{"compound": "Hf₀.₅Zr₀.₅O₂:Sr (Pca2₁, 6.25% cation-site substitution, 3.12% of O sites vacant for charge balance)", "system": "in-plane lattice fixed to the polar phase's (001) plane at 0% biaxial strain, most stable orientation of this phase, one Hf₁₅Zr₁₅Sr₂O₆₂ special quasirandom structure", "method": "r2SCAN+rVV10", "effective coordination number (ECN) of Sr": 6.2, "average bond distance of Sr to its bonded neighbors [Å]": 2.452, "effective coordination number (ECN) of Hf": 6.6, "average bond distance of Hf to its bonded neighbors [Å]": 2.126, "effective coordination number (ECN) of Zr": 6.4, "average bond distance of Zr to its bonded neighbors [Å]": 2.138}